DFT results

Formula, Symmetry, Case, Functional, BSE depth of the lowest-energy N K-edge XAS peak below the CBM [eV], N K-edge XLD [Mb]
LiBe3NOF8, "R3, No. 146", element: N, BSE on r2SCAN, 9.7, 11.12